Calculated properties

compound & space group & theory & ΔE$_{f}$ [eV/atom] \\
\hline
HfScIn & P4/nmm & PBEsol & -0.2 \\